Simulation summary

[HSE06-D3(BJ)//r²SCAN+rVV10] hydroxylated (101) surface of α-cristobalite SiO2 with 4.9 single silanol groups nm⁻², etch step (*CH2)2(*O)SiF + H2O(g) → (*CH2)(*O)SiF(OH) + *CH3 (H2O breaking the Si-C back bond; CH2 in place of two of the site's O neighbours), lateral cell area of 1.63 nm² (remark: not checked against measurements): pre-reaction adsorption energy, negative for a bound state = -0.60 eV, reaction energy relative to the separated reactants = -0.45 eV